Computed values

α-Al2O3 in #167, Y–vacancy pair moving on the Al sublattice, path: the lowest for long-range travel, charge -3 by r²SCAN (remark: a rival form or path lies close; not checked against measurements) -> lowest principal component of the activation elastic dipole tensor, transition state minus the orientation average of the ground state (positive if the crystal expands) -13.0 eV, middle eigenvalue of ΔP = P_saddle − ⟨P_ground state⟩, with ⟨ ⟩ the average over orientations (positive for lattice expansion) 11.4 eV, largest principal value of the saddle-point elastic dipole tensor relative to the orientationally averaged ground-state dipole tensor (positive for lattice expansion) 26.7 eV
C in Fd-3m, Ar migration by the interstitial mechanism, path: the lowest for long-range travel, charge 0 by HSE06 (remark: the same calculation in r2SCAN missed its lab check) -> lowest principal component of the activation elastic dipole tensor, transition state minus the orientation average of the ground state (positive if the crystal expands) -33.2 eV, middle eigenvalue of ΔP = P_saddle − ⟨P_ground state⟩, with ⟨ ⟩ the average over orientations (positive for lattice expansion) -13.0 eV, largest principal value of the saddle-point elastic dipole tensor relative to the orientationally averaged ground-state dipole tensor (positive for lattice expansion) 56.1 eV
hexagonal La2O3, F_{i} diffusion, path: the lowest for long-range travel within one plane, charge -1 by HSE06 (remark: not checked against measurements) -> lowest principal component of the activation elastic dipole tensor, transition state minus the orientation average of the ground state (positive if the crystal expands) 4.9 eV, middle eigenvalue of ΔP = P_saddle − ⟨P_ground state⟩, with ⟨ ⟩ the average over orientations (positive for lattice expansion) 11.3 eV, largest principal value of the saddle-point elastic dipole tensor relative to the orientationally averaged ground-state dipole tensor (positive for lattice expansion) 20.1 eV
InP, Cl_{i} diffusion, path: the lowest for long-range travel, charge +1 by PBEsol (remark: the same calculation in r2SCAN missed its lab check) -> lowest principal component of the activation elastic dipole tensor, transition state minus the orientation average of the ground state (positive if the crystal expands) -1.6 eV, middle eigenvalue of ΔP = P_saddle − ⟨P_ground state⟩, with ⟨ ⟩ the average over orientations (positive for lattice expansion) 2.4 eV, largest principal value of the saddle-point elastic dipole tensor relative to the orientationally averaged ground-state dipole tensor (positive for lattice expansion) 3.3 eV
4H-SiC, Sn–vacancy pair moving on the Si sublattice, path: the lowest for long-range travel within one plane, charge -2 by HSE06 (remark: a rival form or path lies close; the supercell may bias an open shell's anisotropy; not checked against measurements) -> lowest principal component of the activation elastic dipole tensor, transition state minus the orientation average of the ground state (positive if the crystal expands) -16.3 eV, middle eigenvalue of ΔP = P_saddle − ⟨P_ground state⟩, with ⟨ ⟩ the average over orientations (positive for lattice expansion) -4.0 eV, largest principal value of the saddle-point elastic dipole tensor relative to the orientationally averaged ground-state dipole tensor (positive for lattice expansion) 14.5 eV
Nb, Ga–vacancy pair moving on the Nb sublattice, path: the lowest for long-range travel by r²SCAN (remark: an unconfirmed saddle; the same calculation in PBEsol missed its lab check) -> lowest principal component of the activation elastic dipole tensor, transition state minus the orientation average of the ground state (positive if the crystal expands) -1.5 eV, middle eigenvalue of ΔP = P_saddle − ⟨P_ground state⟩, with ⟨ ⟩ the average over orientations (positive for lattice expansion) 3.6 eV, largest principal value of the saddle-point elastic dipole tensor relative to the orientationally averaged ground-state dipole tensor (positive for lattice expansion) 3.6 eV
rhombohedral LaAlO3 in #167, N–vacancy pair moving on the O sublattice, path: the lowest for long-range travel, charge +1 by HSE06 (remark: rough, as the host's stress is far from linear; a rival form or path lies close; an unconfirmed saddle; not checked against measurements) -> lowest principal component of the activation elastic dipole tensor, transition state minus the orientation average of the ground state (positive if the crystal expands) -3.8 eV, middle eigenvalue of ΔP = P_saddle − ⟨P_ground state⟩, with ⟨ ⟩ the average over orientations (positive for lattice expansion) 7.2 eV, largest principal value of the saddle-point elastic dipole tensor relative to the orientationally averaged ground-state dipole tensor (positive for lattice expansion) 11.3 eV
ZnO, F–vacancy pair moving on the O sublattice, path: the lowest for long-range travel within one plane, charge +1 by HSE06 (remark: a rival form or path lies close; not checked against measurements) -> lowest principal component of the activation elastic dipole tensor, transition state minus the orientation average of the ground state (positive if the crystal expands) 7.8 eV, middle eigenvalue of ΔP = P_saddle − ⟨P_ground state⟩, with ⟨ ⟩ the average over orientations (positive for lattice expansion) 8.7 eV, largest principal value of the saddle-point elastic dipole tensor relative to the orientationally averaged ground-state dipole tensor (positive for lattice expansion) 15.1 eV
hcp Ru in P63/mmc, Sn migration by the vacancy mechanism, path: the lowest for long-range travel, on Ru's site, paired with a vacancy of Ru by r²SCAN (remark: a rival form or path lies close; the same calculation in PBEsol missed its lab check) -> lowest principal component of the activation elastic dipole tensor, transition state minus the orientation average of the ground state (positive if the crystal expands) -0.9 eV, middle eigenvalue of ΔP = P_saddle − ⟨P_ground state⟩, with ⟨ ⟩ the average over orientations (positive for lattice expansion) 7.2 eV, largest principal value of the saddle-point elastic dipole tensor relative to the orientationally averaged ground-state dipole tensor (positive for lattice expansion) 11.9 eV
monoclinic Ga2O3, Mn_{i} diffusion, path: the lowest for long-range travel along one line, charge +3 by r²SCAN (remark: a rival form or path lies close; the supercell may bias an open shell's anisotropy; not checked against measurements) -> lowest principal component of the activation elastic dipole tensor, transition state minus the orientation average of the ground state (positive if the crystal expands) -4.7 eV, middle eigenvalue of ΔP = P_saddle − ⟨P_ground state⟩, with ⟨ ⟩ the average over orientations (positive for lattice expansion) -2.1 eV, largest principal value of the saddle-point elastic dipole tensor relative to the orientationally averaged ground-state dipole tensor (positive for lattice expansion) 2.8 eV
Ge, Ca_{i} diffusion, path: the lowest for long-range travel, charge +2 by HSE06 (remark: the same calculation in r2SCAN missed its lab check) -> lowest principal component of the activation elastic dipole tensor, transition state minus the orientation average of the ground state (positive if the crystal expands) -6.7 eV, middle eigenvalue of ΔP = P_saddle − ⟨P_ground state⟩, with ⟨ ⟩ the average over orientations (positive for lattice expansion) 7.4 eV, largest principal value of the saddle-point elastic dipole tensor relative to the orientationally averaged ground-state dipole tensor (positive for lattice expansion) 7.4 eV
bixbyite In2O3 in #206, F–vacancy pair moving on the O sublattice, path: the lowest for long-range travel, charge +3 by r²SCAN (remark: the pair may not be bound; a rival form or path lies close; not checked against measurements) -> lowest principal component of the activation elastic dipole tensor, transition state minus the orientation average of the ground state (positive if the crystal expands) -1.8 eV, middle eigenvalue of ΔP = P_saddle − ⟨P_ground state⟩, with ⟨ ⟩ the average over orientations (positive for lattice expansion) 5.0 eV, largest principal value of the saddle-point elastic dipole tensor relative to the orientationally averaged ground-state dipole tensor (positive for lattice expansion) 6.6 eV
ordered Hf0.5Zr0.5O2 in #7, Li_{i} diffusion, an ordered alloy, path: the lowest for long-range travel along one line, charge +1 by PBEsol (remark: a rival form or path lies close; not checked against measurements) -> lowest principal component of the activation elastic dipole tensor, transition state minus the orientation average of the ground state (positive if the crystal expands) -5.6 eV, middle eigenvalue of ΔP = P_saddle − ⟨P_ground state⟩, with ⟨ ⟩ the average over orientations (positive for lattice expansion) 1.4 eV, largest principal value of the saddle-point elastic dipole tensor relative to the orientationally averaged ground-state dipole tensor (positive for lattice expansion) 4.4 eV
Si2N2O in Cmc21, H migration by the interstitial mechanism, path: the lowest for long-range travel along one line, charge +1 by PBEsol (remark: a rival form or path lies close; not checked against measurements) -> lowest principal component of the activation elastic dipole tensor, transition state minus the orientation average of the ground state (positive if the crystal expands) -1.0 eV, middle eigenvalue of ΔP = P_saddle − ⟨P_ground state⟩, with ⟨ ⟩ the average over orientations (positive for lattice expansion) 3.7 eV, largest principal value of the saddle-point elastic dipole tensor relative to the orientationally averaged ground-state dipole tensor (positive for lattice expansion) 7.0 eV
alpha-Ti in #194, B_{i} diffusion, path: the lowest for long-range travel within one plane by r²SCAN (remark: the same calculation in PBEsol missed its lab check) -> lowest principal component of the activation elastic dipole tensor, transition state minus the orientation average of the ground state (positive if the crystal expands) -13.2 eV, middle eigenvalue of ΔP = P_saddle − ⟨P_ground state⟩, with ⟨ ⟩ the average over orientations (positive for lattice expansion) 3.0 eV, largest principal value of the saddle-point elastic dipole tensor relative to the orientationally averaged ground-state dipole tensor (positive for lattice expansion) 5.5 eV
rutile GeO2 in P42/mnm, Cl migration by the interstitial mechanism, path: the lowest for long-range travel along one line, charge +1 by PBEsol (remark: a rival form or path lies close; not checked against measurements) -> lowest principal component of the activation elastic dipole tensor, transition state minus the orientation average of the ground state (positive if the crystal expands) -18.0 eV, middle eigenvalue of ΔP = P_saddle − ⟨P_ground state⟩, with ⟨ ⟩ the average over orientations (positive for lattice expansion) 4.2 eV, largest principal value of the saddle-point elastic dipole tensor relative to the orientationally averaged ground-state dipole tensor (positive for lattice expansion) 6.5 eV
cassiterite (SnO2), Si–vacancy pair moving on the Sn sublattice, path: the lowest for long-range travel along one line, charge -4 by HSE06 (remark: a rival form or path lies close; not checked against measurements) -> lowest principal component of the activation elastic dipole tensor, transition state minus the orientation average of the ground state (positive if the crystal expands) -10.5 eV, middle eigenvalue of ΔP = P_saddle − ⟨P_ground state⟩, with ⟨ ⟩ the average over orientations (positive for lattice expansion) 5.3 eV, largest principal value of the saddle-point elastic dipole tensor relative to the orientationally averaged ground-state dipole tensor (positive for lattice expansion) 12.0 eV
Cu, Co–vacancy pair moving on the Cu sublattice, path: the lowest for long-range travel by RPBE (remark: a rival form or path lies close; the same calculation in PBEsol missed its lab check) -> lowest principal component of the activation elastic dipole tensor, transition state minus the orientation average of the ground state (positive if the crystal expands) -0.3 eV, middle eigenvalue of ΔP = P_saddle − ⟨P_ground state⟩, with ⟨ ⟩ the average over orientations (positive for lattice expansion) 0.3 eV, largest principal value of the saddle-point elastic dipole tensor relative to the orientationally averaged ground-state dipole tensor (positive for lattice expansion) 5.9 eV
B31 NiSi, Ge–vacancy pair moving on the Ni sublattice, path: the lowest for long-range travel along one line by RPBE (remark: a rival form or path lies close; not checked against measurements) -> lowest principal component of the activation elastic dipole tensor, transition state minus the orientation average of the ground state (positive if the crystal expands) 1.5 eV, middle eigenvalue of ΔP = P_saddle − ⟨P_ground state⟩, with ⟨ ⟩ the average over orientations (positive for lattice expansion) 7.9 eV, largest principal value of the saddle-point elastic dipole tensor relative to the orientationally averaged ground-state dipole tensor (positive for lattice expansion) 12.5 eV
bcc Fe in #229, Fe vacancy diffusion, path: a nearest-neighbour hop by RPBE (remark: this method missed its lab check) -> lowest principal component of the activation elastic dipole tensor, transition state minus the orientation average of the ground state (positive if the crystal expands) -2.2 eV, middle eigenvalue of ΔP = P_saddle − ⟨P_ground state⟩, with ⟨ ⟩ the average over orientations (positive for lattice expansion) 3.2 eV, largest principal value of the saddle-point elastic dipole tensor relative to the orientationally averaged ground-state dipole tensor (positive for lattice expansion) 3.2 eV
TiN, Au–vacancy pair moving on the Ti sublattice, path: the lowest for long-range travel by PBEsol (remark: not checked against measurements) -> lowest principal component of the activation elastic dipole tensor, transition state minus the orientation average of the ground state (positive if the crystal expands) -1.6 eV, middle eigenvalue of ΔP = P_saddle − ⟨P_ground state⟩, with ⟨ ⟩ the average over orientations (positive for lattice expansion) 6.2 eV, largest principal value of the saddle-point elastic dipole tensor relative to the orientationally averaged ground-state dipole tensor (positive for lattice expansion) 22.1 eV
zircon-type HfSiO4, F–vacancy pair moving on the O sublattice, path: the lowest for long-range travel, charge +1 by DD-r²SCAN (remark: a rival form or path lies close; not checked against measurements) -> lowest principal component of the activation elastic dipole tensor, transition state minus the orientation average of the ground state (positive if the crystal expands) -3.6 eV, middle eigenvalue of ΔP = P_saddle − ⟨P_ground state⟩, with ⟨ ⟩ the average over orientations (positive for lattice expansion) -2.4 eV, largest principal value of the saddle-point elastic dipole tensor relative to the orientationally averaged ground-state dipole tensor (positive for lattice expansion) 4.6 eV
MgO, Al_{i} diffusion, path: the lowest for long-range travel, charge +3 by HSE06 (remark: not checked against measurements) -> lowest principal component of the activation elastic dipole tensor, transition state minus the orientation average of the ground state (positive if the crystal expands) -1.6 eV, middle eigenvalue of ΔP = P_saddle − ⟨P_ground state⟩, with ⟨ ⟩ the average over orientations (positive for lattice expansion) 1.1 eV, largest principal value of the saddle-point elastic dipole tensor relative to the orientationally averaged ground-state dipole tensor (positive for lattice expansion) 1.1 eV
GaN, Al_{i} diffusion, path: the lowest for long-range travel within one plane, charge +1 by HSE06 (remark: a rival form or path lies close; not checked against measurements) -> lowest principal component of the activation elastic dipole tensor, transition state minus the orientation average of the ground state (positive if the crystal expands) -7.6 eV, middle eigenvalue of ΔP = P_saddle − ⟨P_ground state⟩, with ⟨ ⟩ the average over orientations (positive for lattice expansion) 0.1 eV, largest principal value of the saddle-point elastic dipole tensor relative to the orientationally averaged ground-state dipole tensor (positive for lattice expansion) 9.2 eV
Mo in Im-3m, In migration by the vacancy mechanism, path: the lowest for long-range travel, on Mo's site, paired with a vacancy of Mo by RPBE (remark: the same calculation in PBEsol missed its lab check) -> lowest principal component of the activation elastic dipole tensor, transition state minus the orientation average of the ground state (positive if the crystal expands) -2.6 eV, middle eigenvalue of ΔP = P_saddle − ⟨P_ground state⟩, with ⟨ ⟩ the average over orientations (positive for lattice expansion) 0.7 eV, largest principal value of the saddle-point elastic dipole tensor relative to the orientationally averaged ground-state dipole tensor (positive for lattice expansion) 4.0 eV
diamond cubic Si in Fd-3m, Sn migration by the interstitial mechanism, path: the lowest for long-range travel, charge +2 by HSE06 (remark: the same calculation in r2SCAN missed its lab check) -> lowest principal component of the activation elastic dipole tensor, transition state minus the orientation average of the ground state (positive if the crystal expands) -4.9 eV, middle eigenvalue of ΔP = P_saddle − ⟨P_ground state⟩, with ⟨ ⟩ the average over orientations (positive for lattice expansion) -4.9 eV, largest principal value of the saddle-point elastic dipole tensor relative to the orientationally averaged ground-state dipole tensor (positive for lattice expansion) 5.3 eV
wurtzite AlN in P63mc, He migration by the interstitial mechanism, path: the lowest for long-range travel along one line, charge 0 by HSE06 (remark: not checked against measurements) -> lowest principal component of the activation elastic dipole tensor, transition state minus the orientation average of the ground state (positive if the crystal expands) -2.7 eV, middle eigenvalue of ΔP = P_saddle − ⟨P_ground state⟩, with ⟨ ⟩ the average over orientations (positive for lattice expansion) 5.8 eV, largest principal value of the saddle-point elastic dipole tensor relative to the orientationally averaged ground-state dipole tensor (positive for lattice expansion) 5.8 eV
zincblende Si0.5Ge0.5 in #216, Au_{i} diffusion, an ordered alloy, path: the lowest for long-range travel, charge +1 by r²SCAN (remark: a rival form or path lies close; not checked against measurements) -> lowest principal component of the activation elastic dipole tensor, transition state minus the orientation average of the ground state (positive if the crystal expands) -3.5 eV, middle eigenvalue of ΔP = P_saddle − ⟨P_ground state⟩, with ⟨ ⟩ the average over orientations (positive for lattice expansion) -1.6 eV, largest principal value of the saddle-point elastic dipole tensor relative to the orientationally averaged ground-state dipole tensor (positive for lattice expansion) 0.1 eV
HfO2 in #29, Be_{i} diffusion, path: the lowest for long-range travel along one line, charge +2 by r²SCAN (remark: not checked against measurements) -> lowest principal component of the activation elastic dipole tensor, transition state minus the orientation average of the ground state (positive if the crystal expands) -6.5 eV, middle eigenvalue of ΔP = P_saddle − ⟨P_ground state⟩, with ⟨ ⟩ the average over orientations (positive for lattice expansion) -0.9 eV, largest principal value of the saddle-point elastic dipole tensor relative to the orientationally averaged ground-state dipole tensor (positive for lattice expansion) 6.1 eV
anatase TiO2 in I41/amd, In migration by the interstitial mechanism, path: the lowest for long-range travel, charge +3 by HSE06 (remark: not checked against measurements) -> lowest principal component of the activation elastic dipole tensor, transition state minus the orientation average of the ground state (positive if the crystal expands) -19.9 eV, middle eigenvalue of ΔP = P_saddle − ⟨P_ground state⟩, with ⟨ ⟩ the average over orientations (positive for lattice expansion) -6.6 eV, largest principal value of the saddle-point elastic dipole tensor relative to the orientationally averaged ground-state dipole tensor (positive for lattice expansion) 1.4 eV
zinc-blende GaP in F-43m, Si migration by the interstitial mechanism, path: the lowest for long-range travel, charge +2 by PBEsol (remark: a rival form or path lies close; not checked against measurements) -> lowest principal component of the activation elastic dipole tensor, transition state minus the orientation average of the ground state (positive if the crystal expands) -9.6 eV, middle eigenvalue of ΔP = P_saddle − ⟨P_ground state⟩, with ⟨ ⟩ the average over orientations (positive for lattice expansion) -4.0 eV, largest principal value of the saddle-point elastic dipole tensor relative to the orientationally averaged ground-state dipole tensor (positive for lattice expansion) 12.1 eV
Al, Cu–vacancy pair moving on the Al sublattice, path: the lowest for long-range travel by RPBE (remark: a rival form or path lies close; the same calculation in PBEsol missed its lab check) -> lowest principal component of the activation elastic dipole tensor, transition state minus the orientation average of the ground state (positive if the crystal expands) 0.2 eV, middle eigenvalue of ΔP = P_saddle − ⟨P_ground state⟩, with ⟨ ⟩ the average over orientations (positive for lattice expansion) 2.2 eV, largest principal value of the saddle-point elastic dipole tensor relative to the orientationally averaged ground-state dipole tensor (positive for lattice expansion) 3.8 eV